rev-vdW-DF2 predicts that the Cr_W defect in MoWSe₂Te₂ [P3m1, No. 156] (sublattice concentration 1/4) (remark: doubtful) has a theoretical largest gap near E_F of 0.449 eV and a theoretical energy gap between occupied and unoccupied states of 0.449 eV.
r²SCAN+D3(BJ) gives the CuNaCl₂ (11-20) surface [P3m1, No. 156] (6.1 Å slab) an ionisation energy of 4.79 eV.
MACE-MPA-0 (machine-learned potential) predicts that the neutral v_Ca defect in Fe₄TaCa [F-43m, No. 216] (24-atom host supercell, chemical potentials taken from the elemental phases) has a formation energy E_f of 0.40 eV.
PBE predicts that the Zn₅S₂Se₂Te (11-20) surface [R3m, No. 160] (4.0 Å slab) (remark: doubtful: it includes the strain energy of another functional's geometry) has a surface energy γ of 0.29 J/m^2.
In the lab, bulk GaP (F-43m) shows a band gap of 2.26 eV (approximate). HSE06 predicts that the (110) surface plane of GaP (gallium(III) phosphide) (9.6 Å slab) has a theoretical E_g of 1.57 eV.
rev-vdW-DF2 predicts that the Sb_Zr defect in TiZrHfSe₆ [P3m1, No. 156] (sublattice concentration 1/4) has a density of states within about 0.4 eV of the Fermi energy of 0.265 states/eV per atom.
PBE predicts that C11b tungsten disilicide (at a (001) biaxial strain of -0.5%) has a density of states within about 0.4 eV of the Fermi energy of 0.140 states/eV per atom.
PBEsol gives Mn₂BiSbO₆ [R3, No. 146] a lattice parameter a of 5.519 Å and a lattice parameter c of 13.72 Å.